Simulation summary

regular C-C bond with added H and OH near the interface of SiO2 on the polar faces of 4H-SiC (model 4), 1.1 Å into the 4H-SiC from interface 1, the Si face, (0001), of 4H-SiC against SiO2; HISS (remark: one site in one model; a lower structure may be missing; the defect moves or rebonds away from this site; a nearby site is lower; a lower state of another sort isn't counted; not checked against measurements); passivation reaction energy (negative if exothermic) exchanging atoms with H2 molecules and O2 molecules (Fermi level at mid-gap of 4H-SiC) -0.72 eV; passivation reaction energy (negative if exothermic) from H2O (Fermi level at mid-gap of 4H-SiC) 2.04 eV